| formula | system | method | remark | solution energy (hexagonal La2O3 consumed, monoclinic ZrO2 formed) [eV per La] | doping-induced change in the vacuum level difference (dopant-side surface minus opposite surface) [eV] |
|---|---|---|---|---|---|
| slab model of the orthorhombic Pca21 ZrO2 (010) surface (free-standing, 6 cation layers) | 2 La_Zr (top cation layer) + 1 V_O per 2×1 cell, cell area 54 Å², clean slab, polar axis ∥ [001] | LDA on r2SCAN+rVV10 geometries | not checked against measurements; includes a lasting rearrangement of the host | -0.596 | -1.93 |